{"compound": "amorphous In-Ga-Zn-O (In:Ga:Zn = 1:3:2)", "system": "In atom (with a share of the trapped electrons; neighbours O at 2.27, 2.31, 2.38 and 2.49 Å; nearest metal Ga at 2.88 Å; 3.28 Å from the defect) at an O vacancy holding one H (charge -1; as H on metal; the missing O was bonded to 3 Ga and 1 Zn; nearest metals Ga at 2.0 Å, Ga at 2.2 Å, Ga at 2.4 Å, Zn at 2.4 Å and Ga at 3.0 Å)", "method": "HSE06 on r2SCAN geometries", "remark": "such values missed their lab check, which had only other elements; a learned potential made the glass; it may ionize in a larger cell; metals trap two of the electrons, and in HSE06 such forms are almost never as stable as charge +1; includes a lasting rearrangement of the glass; the sign means little, as η is near 1", "QCC C_Q for In-115 [MHz]": 167, "quadrupolar asymmetry": 0.86}
{"compound": "gaseous SiH2(tBu)", "system": "name: (tert-butyl)dihydridosilicon", "method": "PBE0-D3(BJ)//ωB97X-D3(BJ)", "remark": "not checked against measurements", "ionisation energy (vertical) [eV]": 7.92, "adiabatic IP [eV]": 6.87, "EA (vertical) [eV]": 0.64, "vertical detachment energy of the anion [eV]": 1.68}
{"compound": "spinel copper cobalt sulfide", "system": "geometry optimized at the r²SCAN level", "method": "LAK + Boltzmann transport with a constant mean free path", "remark": "the same calculation in r2SCAN missed its lab check", "295 K ordinary Hall coeff. (low field, − for electrons, + for holes) [×10⁻¹⁰ m³/C]": 6.04}
{"compound": "O vacancy near the interface in HfO₂/SiO₂/Si(001)", "system": "4.5 Å into the amorphous HfO2 from interface 2, the first interface of SiO2 with HfO2, at a site bonded to 3 Hf, Fermi level at the VBM of Si, against O2 molecules", "method": "HSE06", "remark": "one site in one model; not checked against measurements", "formation energy, charge state 0 [eV]": 6.27}
{"compound": "amorphous TiO₂ with 4.1 OH/nm²", "system": "reaction O-H* + TiCl4 → O-TiCl3* + HCl at a full inhibitor layer of butanethiol (bound by BuSH + OH* → C4H9S* + H2O; 2.7 per nm²), less one molecule per cell,, simulation cell cross-section 1.46 nm²", "method": "optB88-vdW//r2SCAN+rVV10", "remark": "not checked against measurements; a higher saddle may lie on the way; an unconfirmed saddle; one patch of a glass that a learned potential made", "apparent activation energy relative to the separated reactants [eV]": -0.65, "surface reaction barrier starting from the adsorbed state [eV]": 0.80, "ΔE‡ shift of the TS level by the inhibitor (inhibited − uninhibited, best site on each) [eV]": 0.35}
{"compound": "Ti(HBr)(NH) adsorbed on N/Ti-terminated TiN(100)", "method": "rev-vdW-DF2", "d(N–H) in the adsorbate [Å]": 1.02}
{"compound": "splitting of CHNH₂* into NH₂* and CH* on the silicon-terminated (021) face of ZrSi₂ (c the shortest axis, b the longest)", "method": "rev-vdW-DF2", "dTS(C-N), breaking bond [Å]": 1.83, "ν_imag of the transition state (magnitude, slab frozen) [cm⁻¹]": 565, "net QTAIM charge on the adsorbate in the transition state [e]": -1.33, "zero-point energy contribution to the forward activation barrier [eV]": -0.10}
{"compound": "the coincidence interface of RuAl(110) with Ti-terminated TiN(111)", "system": "matched at 13:21 surface cells, rotated by 11.3°, TiN strained by 1.7% and -1.2%", "method": "r2SCAN+rVV10", "remark": "not checked against measurements; an idealized interface", "work of separation for cohesive failure in the RuAl, leaving its interfacial layer bonded to the other side [J/m2]": 4.72}
{"compound": "the reaction Al(N(CH3)2)(acac)* → Al(acac)* + N(CH3)2* on Al/Ir-terminated IrAl(110)", "system": "acac: acetylacetonate", "method": "harmonic transition-state theory on rev-vdW-DF2", "remark": "this method missed its lab check on barriers", "log10(k1/s⁻¹), forward step, T = 200 °C": 0.7, "log10(k1/s⁻¹), forward step, T = 300 °C": 2.7, "log10(k1/s⁻¹), forward step, T = 400 °C": 4.2, "log10 kb (s⁻¹ per site, unit coverages) at 300 °C": 6.9}
{"compound": "polar Pca2₁ ZrO₂ with cation-site fractions of 6.25% Gd and 6.25% Ta", "system": "zero stress, single Zr₂₈Gd₂Ta₂O₆₄ SQS, homogeneous polarization switching via Pbcm, O ions crossing the cation planes", "method": "r2SCAN+rVV10", "remark": "4f levels left out", "volume per cation site at the transition state [Å3]": 33.33, "calculated band gap Eg (at the transition state) [eV]": 4.2}
{"compound": "amorphous SiO₂ with 4.1 OH/nm²", "system": "reaction O-H* + Hf(NMe2)4 → O-Hf(NMe2)3* + HNMe2 (Hf(NMe2)4 = tetrakis(dimethylamido)hafnium) at a full inhibitor layer of benzotriazole (bound by benzotriazole + OH* → C6H4N3* + H2O; 2.1 per nm²), less one molecule per cell,, A = 1.45 nm², P = 10 Pa", "method": "transition-state theory on rev-vdW-DF2//r2SCAN+rVV10", "remark": "not checked against measurements; one patch of a glass that a learned potential made; the reference layer relaxed to a lower form; the slab has a lower form; with estimated vibrations", "log10(k/s⁻¹) from the adsorbed state at 250 °C": 9.2}
{"compound": "β-Si3N4(0001) with 6.0 NH2 and 6.0 NH per nm²", "system": "reaction N-H* + SiMe3(NHSiMe3) → N-SiMe3* + SiMe3(NH2) (first ligand exchange), 1.50 nm² cell", "method": "r2SCAN+rVV10", "ZPE contribution to the surface reaction barrier Ea, referenced to the adsorbed reactant [eV]": -0.03, "difference in zero-point energy between the transition state and the separated reactants [eV]": 0.01, "zero-point correction to E_ads before reaction [eV]": 0.03, "ΔZPE of reaction (separated reactants → separated products) [eV]": 0.01}
{"compound": "SiH₃CH₃* → CH₃* + SiH₃* on Co/Si-terminated CoSi(100)", "method": "rev-vdW-DF2", "remark": "it probably has a faster way to split", "dTS(C-Si), breaking bond [Å]": 2.98, "ν_imag of the transition state (magnitude, slab frozen) [cm⁻¹]": 539, "net QTAIM charge on the adsorbate in the transition state [e]": -0.51, "zero-point energy contribution to the forward activation barrier [eV]": -0.04}
{"compound": "the reaction SiH4* → SiH3* + H* on Si-terminated CoSi2(111) precovered with 3.6 CO per nm²", "system": "1.12 nm² cell", "method": "rev-vdW-DF2", "remark": "this method missed its lab check on clean surfaces' barriers; the clean surface's value is doubtful", "ΔΔE_TS (covered − clean, each vs. gas phase) [eV]": 0.74}
{"compound": "magnesium-doped Hf₀.₅Zr₀.₅O₂ in the polar Pca2_1 phase, Mg on 3.12% of cation sites with compensating V_O on 1.56% of O sites", "system": "(111)-oriented film, ε = +3% (biaxial), one Zr₁₆Hf₁₅MgO₆₃ special quasirandom structure, monodomain, x1 along the long cell axis, x3 along P referenced to fluorite", "method": "LDA", "remark": "not checked against measurements", "C44 [GPa]": 71, "C55 [GPa]": 49, "C66 [GPa]": 90}
{"compound": "polar orthorhombic (Pca21) ZrO2 with La on 6.25% of the cation sites and H on 3.12% of the anion sites", "system": "stress-free, one quasi-random Zr30La2O62H2 cell, single domain, axis 1 the long one and 3 along the polarization as counted from fluorite", "method": "r2SCAN", "remark": "not checked against measurements", "C44 [GPa]": 83, "C55 [GPa]": 75, "C66 [GPa]": 108}